Calculated properties

WTi3N4 in Pmm2 / optB88-vdW (remark: doubtful: it includes the strain energy of another functional's geometry) / formation enthalpy -1.4 eV/atom
RbAcSeTe in #160 / BEEF-vdW / harmonic mean of the directional hole effective masses 0.606 m0
Zr2Cu2GeSiSb2 in #115 / MN12-SX / DOS near EF (about ±0.2 eV) 0.112 states/eV per atom
ZnTeO4 in #13 / EV93 / me* 0.27 m0
Ca-Ag-Ga compound Ca2AgGa in #225 / rev-vdW-DF2 / volume per atom 24 Å^3/atom
cesium potassium copper arsenide (CsK2Cu3As2) in #166 / DFT (LDA) / me* 0.25 m0
delta-AuSn in #194 / HSE12 / computed band gap 0.0 eV; vs observed: band gap 0 eV (B8_1, a metal, no gap)
Zr2SiN in #166 / PET-OMAD-S (machine-learned potential) / C44 60.63 GPa / ν_VRH 0.336 / aggregate compressional wave velocity VP 6.225 km/s / vt (polycrystal) 3.094 km/s / θD from the mean sound velocity 417.8 K
LaZr3 in Pmm2 / DFT-PBEsol / volume per atom 25 Å^3/atom
Ga3Al4N7 in R3m / DFT-PBEsol (remark: without LO-TO splitting) / highest Γ-point phonon frequency 830 cm-1
cobalt hafnium silicide (Co2HfSi2) in #139, at 4 GPa / DFT-PBEsol / unit-cell parameter a 3.665 Å / lattice constant c 9.469 Å / density ρ 9.205 g/cm3 / ⟨dNN⟩ 2.328 Å / shortest center-to-vertex distance in the Co coordination polyhedron 2.202 Å / longest Co bond length in the first coordination shell 2.202 Å
Sc-Ta-Ag compound ScTaAg8 in #83 / DFT-HSE06 / formation enthalpy 0.1 eV/atom